crystal	symmetry	case	theory	result
SrAl2Te4	I422	-2.25% biaxial strain in the (001) plane, other dimensions held	r2SCAN meta-GGA	⟨dNN⟩ 2.746 Å; shortest Sr nearest-neighbour distance 3.469 Å; longest center-to-vertex distance in the Sr coordination polyhedron 3.469 Å
NiAg2Sn2	P-6m2	in the unit cell of NiCu2Sn2	r2SCAN meta-GGA	⟨dNN⟩ 2.508 Å; ⟨dNN⟩ (Ag site, 11-fold coordination) 2.742 Å
PdSnF6	R-3	+1.5% (0001) biaxial strain, out-of-plane dimension fixed	r2SCAN meta-GGA	⟨dNN⟩ 2.004 Å; shortest Pd nearest-neighbour distance 2.147 Å; longest center-to-vertex distance in the Pd coordination polyhedron 2.147 Å
NiSi2	Pnnm	in the unit cell of PtSi2	r2SCAN meta-GGA	⟨dNN⟩ 2.383 Å; ⟨dNN⟩ (Ni site, 8-fold coordination) 2.530 Å